* gas-phase reaction Ni(tmeda)Cl2 → Ni(CH3N(CH2)CH2CH2N(CH3)CH3)Cl + HCl, tmeda: tetramethylethylenediamine: r2SCAN-D4//PBE0-D3(BJ) (remark: the same calculation in ωB97M-V missed its lab check on main-group barriers; the saddle lies below the separated products; a bond opens before this saddle, over an unknown barrier) one-step enthalpy of activation, 298 K 188.4 kJ mol⁻¹
* gas-phase reaction AlH(CH3)2 → Al(CH3) + CH4: PBE0-D3(BJ) (remark: the same calculation in ωB97M-V missed its lab check on main-group barriers) one-step enthalpy of activation, 298 K 294.0 kJ mol⁻¹, activation entropy of an individual reaction step at 298 K and 1 bar -3 J/(mol K)